Simulation summary

GGA-PBEsol predicts that Li$_2$SnSe$_3$ (space group Imm2) has a speed of sound (shear waves, polycrystal) of 1.448 km/s and a Debye temperature from elastic wave velocities of 165.9 K. HSE gives CdPb$_3$S$_4$ (space group Pm-3m) a speed of sound (shear waves, polycrystal) of 2.111 km/s and a Debye temperature from elastic wave velocities of 238.9 K. MACE-MPA-0 (machine-learned potential) predicts that Al$_2$TaNbO$_8$ (space group Imm2) has a speed of sound (shear waves, polycrystal) of 4.223 km/s and a Debye temperature from elastic wave velocities of 635.8 K. GGA-PBEsol gives RbKBaSrI$_6$ (space group R3) a speed of sound (shear waves, polycrystal) of 0.976 km/s and a Debye temperature from elastic wave velocities of 89.22 K. GGA-PBEsol gives B$_2$Al$_4$P$_5$As (space group P3m1) a speed of sound (shear waves, polycrystal) of 4.376 km/s and a Debye temperature from elastic wave velocities of 554.8 K. HSE gives Na$_2$ScPS$_4$ (space group P2/m) a speed of sound (shear waves, polycrystal) of 3.796 km/s and a Debye temperature from elastic wave velocities of 466.3 K. r²SCAN predicts that CaCrMnP$_2$ (space group I-4m2) (remark: doubtful: it relaxed to a cell whose proportions differ from the given one's by over 8%) has a speed of sound (shear waves, polycrystal) of 3.285 km/s and a Debye temperature from elastic wave velocities of 424.7 K. GGA-PBEsol predicts that CsRbMg$_2$Cl$_6$ (space group Fm-3m) has a speed of sound (shear waves, polycrystal) of 2.586 km/s and a Debye temperature from elastic wave velocities of 292.0 K. PET-OMAD-S (machine-learned potential) gives Cd$_3$Sn$_3$Bi$_2$AsSb$_3$ (space group Cm) a speed of sound (shear waves, polycrystal) of 1.325 km/s and a Debye temperature from elastic wave velocities of 137.3 K. GGA-PBEsol gives AgNi2VS4 (space group P-42m) a speed of sound (shear waves, polycrystal) of 1.917 km/s and a Debye temperature from elastic wave velocities of 237.7 K. HISS predicts that Rb2Pb2S3 (space group C2/m) has a speed of sound (shear waves, polycrystal) of 1.268 km/s and a Debye temperature from elastic wave velocities of 129.8 K. PET-OMat-S (machine-learned potential) gives Tl$_3$VSeS$_3$ (space group R3m) a speed of sound (shear waves, polycrystal) of 1.027 km/s and a Debye temperature from elastic wave velocities of 111.8 K. GGA-PBEsol gives Sn$_3$Ge$_3$Se$_2$S$_2$Te$_2$ (space group Cm) a speed of sound (shear waves, polycrystal) of 2.011 km/s and a Debye temperature from elastic wave velocities of 228.2 K. GGA-PBEsol predicts that Cs2ZnSn (space group Cmcm) has a speed of sound (shear waves, polycrystal) of 1.033 km/s and a Debye temperature from elastic wave velocities of 99.46 K. DFT-LDA predicts that Cs4Pt2S2TeSe (space group Cm) has a speed of sound (shear waves, polycrystal) of 1.354 km/s and a Debye temperature from elastic wave velocities of 146.3 K. PET-OMAD-S (machine-learned potential) gives MgGeAsP (space group I2$_1$2$_1$2$_1$) a speed of sound (shear waves, polycrystal) of 2.721 km/s and a Debye temperature from elastic wave velocities of 317.4 K. PET-OMAD-S (machine-learned potential) predicts that Mo$_2$SnPbO$_8$ (space group P2$_1$) has a speed of sound (shear waves, polycrystal) of 1.647 km/s and a Debye temperature from elastic wave velocities of 213.0 K. GGA-PBEsol predicts that Sr2MnZnO2Se2 (space group Cm) has a speed of sound (shear waves, polycrystal) of 2.360 km/s and a Debye temperature from elastic wave velocities of 288.1 K. GGA-PBEsol predicts that ZrTi$_3$Au$_4$Al$_4$ (space group C2/m) has a speed of sound (shear waves, polycrystal) of 2.484 km/s and a Debye temperature from elastic wave velocities of 325.5 K. GGA-PBEsol predicts that Lu$_4$N$_2$O$_3$ (space group C2/m) has a speed of sound (shear waves, polycrystal) of 2.608 km/s and a Debye temperature from elastic wave velocities of 356.7 K. GGA-PBEsol predicts that YNbO4 (space group P2/c) has a speed of sound (shear waves, polycrystal) of 3.505 km/s and a Debye temperature from elastic wave velocities of 509.6 K. SevenNet-0 (machine-learned potential) predicts that Sc$_2$Mn$_2$NiRh$_3$ (space group Fmmm) has a speed of sound (shear waves, polycrystal) of 2.007 km/s and a Debye temperature from elastic wave velocities of 271.8 K. GGA-PBEsol gives La$_4$YSi$_2$O$_{12}$ (space group Cm) a speed of sound (shear waves, polycrystal) of 3.197 km/s and a Debye temperature from elastic wave velocities of 446.4 K. SevenNet-0 (machine-learned potential) predicts that Mg2SbAs3 (space group C2) has a speed of sound (shear waves, polycrystal) of 1.546 km/s and a Debye temperature from elastic wave velocities of 174.2 K. MACE-MPA-0 (machine-learned potential) predicts that Rb$_4$K$_4$SeS$_3$ (space group Pm) has a speed of sound (shear waves, polycrystal) of 1.847 km/s and a Debye temperature from elastic wave velocities of 189.0 K. N12 predicts that Be2Si2P3Sb (space group C2) has a speed of sound (shear waves, polycrystal) of 4.479 km/s and a Debye temperature from elastic wave velocities of 566.7 K. GGA-PBEsol predicts that K$_2$NaTlI$_4$ (space group P2/m) has a speed of sound (shear waves, polycrystal) of 1.264 km/s and a Debye temperature from elastic wave velocities of 122.8 K. GGA-PBEsol predicts that In$_2$GaAl$_2$N$_5$ (space group R3m) has a speed of sound (shear waves, polycrystal) of 3.756 km/s and a Debye temperature from elastic wave velocities of 536.6 K. PET-OMat-S (machine-learned potential) gives Ti$_3$Nb$_2$AlRu$_6$ (space group C2/m) a speed of sound (shear waves, polycrystal) of 3.329 km/s and a Debye temperature from elastic wave velocities of 448.9 K. GGA-PBEsol gives Mg$_4$InGaNb$_2$N$_8$ (space group Pm) a speed of sound (shear waves, polycrystal) of 3.503 km/s and a Debye temperature from elastic wave velocities of 495.2 K. GGA-PBEsol predicts that CaIn$_2$S$_4$ (space group Cccm) has a speed of sound (shear waves, polycrystal) of 2.282 km/s and a Debye temperature from elastic wave velocities of 264.3 K. SevenNet-l3i5 (machine-learned potential) predicts that Mg$_2$HgCd$_3$S$_3$Te$_3$ (space group P31m) has a speed of sound (shear waves, polycrystal) of 1.690 km/s and a Debye temperature from elastic wave velocities of 181.4 K.